Computed values

[PBEsol] SnGe3 (space group P3m1), point defect V(Ge)^× (site 3 of 6), supercell size: 32 atoms: mean outward NN displacement Δr around the defect = -0.481 Å, largest displacement of a host atom = 0.496 Å
[PBE] Ga2Al2PAs3 (space group P1), point defect Ga(As)^× (site 3 of 3), supercell size: 32 atoms: mean outward NN displacement Δr around the defect = 0.031 Å, largest displacement of a host atom = 0.083 Å
[PBE+D3(BJ)] Al4TeSe2S (space group P3m1), point defect V(S)^×, supercell size: 32 atoms: mean outward NN displacement Δr around the defect = -0.210 Å, largest displacement of a host atom = 0.210 Å
[PBEsol] Pt2Sn3 (space group P6_3/mmc), point defect Sn(Pt)^×, supercell size: 30 atoms: mean outward NN displacement Δr around the defect = 0.154 Å, largest displacement of a host atom = 0.229 Å
[rev-vdW-DF2] WMoS4 (space group P-6m2), point defect Mo(S)^× (next to 3 Mo), supercell size: 24 atoms: mean outward NN displacement Δr around the defect = -0.043 Å, largest displacement of a host atom = 0.066 Å
[LDA] Mg2TiGeO6 (space group R3), point defect V(Mg)^× (site 1 of 2), supercell size: 40 atoms: mean outward NN displacement Δr around the defect = 0.097 Å, largest displacement of a host atom = 0.147 Å
[PBEsol] TaNbN2 (space group Pmm2), point defect Nb(Ta)^× (site 1 of 2), supercell size: 24 atoms: mean outward NN displacement Δr around the defect = 0.009 Å, largest displacement of a host atom = 0.009 Å
[PBEsol] chalcopyrite CdSnAs2 (space group I-42d), point defect Cd(As)^×, supercell size: 32 atoms: mean outward NN displacement Δr around the defect = 0.174 Å, largest displacement of a host atom = 0.367 Å
[PBE] SnSi5C6 (space group P3m1), point defect V(Si)^× (site 3 of 5), supercell size: 36 atoms: mean outward NN displacement Δr around the defect = 0.257 Å, largest displacement of a host atom = 0.282 Å
[PBEsol] LaMnSi (space group P4/nmm), point defect V(La)^×, supercell size: 24 atoms: mean outward NN displacement Δr around the defect = -0.039 Å, largest displacement of a host atom = 0.146 Å
[PBE] Li4CuCoO4 (space group P2/m), neutral Co-on-Cu antisite, 40-atom cell: mean outward NN displacement Δr around the defect = -0.092 Å, largest displacement of a host atom = 0.092 Å
[PBEsol] YSc3InN5 (space group Imm2), neutral Sc vacancy (site 3 of 3), 30-atom cell: mean outward NN displacement Δr around the defect = 0.214 Å, largest displacement of a host atom = 0.240 Å
[rev-vdW-DF2] TaMoTe4 (space group P-6m2), neutral Te vacancy (next to 3 Ta), 24-atom cell: mean outward NN displacement Δr around the defect = -0.219 Å, largest displacement of a host atom = 0.274 Å
[r2SCAN] Zn2SeS (space group P3m1), neutral S-on-Se antisite (site 1 of 2), 32-atom cell: mean outward NN displacement Δr around the defect = -0.079 Å, largest displacement of a host atom = 0.092 Å
[PBEsol] HgZnSSe (space group P3m1), point defect V(S)^×, supercell size: 36 atoms: mean outward NN displacement Δr around the defect = -0.054 Å, largest displacement of a host atom = 1.743 Å
[PBEsol] MnZnTe2 (space group P-4m2), neutral Mn-on-Zn antisite, 32-atom cell: mean outward NN displacement Δr around the defect = 0.032 Å, largest displacement of a host atom = 0.036 Å
[PBE] A15 V3Si (space group Pm-3n), neutral Si vacancy, 32-atom cell: mean outward NN displacement Δr around the defect = 0.035 Å, largest displacement of a host atom = 0.040 Å
[PBE] InAlP2 (space group R3m), point defect V(Al)^× (site 3 of 4), supercell size: 48 atoms: mean outward NN displacement Δr around the defect = 0.014 Å, largest displacement of a host atom = 0.388 Å
[PBEsol] Li2O (space group Fm-3m), neutral O vacancy, 48-atom cell: mean outward NN displacement Δr around the defect = 0.079 Å, largest displacement of a host atom = 0.079 Å
[PBE] ScCuS2 (space group P3m1), neutral Sc vacancy, 36-atom cell: mean outward NN displacement Δr around the defect = 0.040 Å, largest displacement of a host atom = 0.089 Å
[PBE] GeSiC2 (space group R3m), neutral C vacancy (next to 3 Ge and 1 Si), 28-atom cell: mean outward NN displacement Δr around the defect = -0.064 Å, largest displacement of a host atom = 0.111 Å
[PBEsol] Ga2Al3As3Sb2 (space group P1), neutral Al-on-Sb antisite (next to 4 Ga), 30-atom cell: mean outward NN displacement Δr around the defect = -0.125 Å, largest displacement of a host atom = 0.153 Å
[PBE] Si5GeN8 (space group Pm), point defect Ge(Si)^× (site 2 of 5), supercell size: 42 atoms: mean outward NN displacement Δr around the defect = 0.086 Å, largest displacement of a host atom = 0.098 Å
[PBEsol] Mn2O3 (space group Ia-3), neutral Mn vacancy (site 1 of 2), 40-atom cell: mean outward NN displacement Δr around the defect = 0.314 Å, largest displacement of a host atom = 0.372 Å